Computed values

DFT (PBEsol) run on W4Cr9 in R-3m finished: elastic modulus C33 = 474.5 GPa, elastic modulus C44 = 95.81 GPa, ν (Hill average) = 0.350, longitudinal wave speed cL in a polycrystal = 5.923 km/s, transverse elastic wave velocity in the polycrystal = 2.847 km/s, θD from the mean sound velocity = 408.6 K
DFT (PBEsol) run on NiPd3 intermetallic in P4/nmm, no. 129 (remark: doubtful: the differences between the cells may be largely numerical noise or rounding) finished: magnetocrystalline anisotropy energy (MAE, easy axis positive) = 0.006 meV/atom, magneto-crystalline anisotropy energy (MAE) per volume (positive values favour an easy axis) = 0.065 MJ/m³
optPBE-vdW run on Nb2CoIrNi8 intermetallic in P-4m2, no. 115, [100] axis strained by +1.6%, remaining dimensions unchanged finished: theoretical electronic band gap = 0.00 eV
DFT (r2SCAN) run on Re3Fe intermetallic in P63/mmc, no. 194, with the lattice vectors of Mn3Fe finished: near-Fermi-level density of states (DOS, window half-width ≈ 0.2 eV) = 0.701 states/eV per atom